Crystal & Space group & Method & Remark & Energy of mixing from CaTiSiO5 and CaTiSnO5 in the C2/c structure [meV/atom] \\
\hline
Ca2Ti2SnSiO10 & C2 & B3PW91 & doubtful: it includes the strain energy of another functional's geometry & 13.58 \\